Calculated properties

GeSn7 in P-43m, In substituting for Ge, 1 in 4 by DFT (PBE) → DOS within ~0.4 eV of E<sub>F</sub> 0.143 states/eV per atom
Mg2Zn2STe3 in Cm, (010) surface, 10.6 Å film by DFT (PBE) → ionization energy 5.5 eV